DFT results

Ag1 La2 Rh1 in R-3m, No. 166; r2SCAN; mean Bader basin volume (La) 24.5 Å³; mean Bader basin volume (Rh) 30.4 Å³; mean Bader basin volume (Ag) 35.0 Å³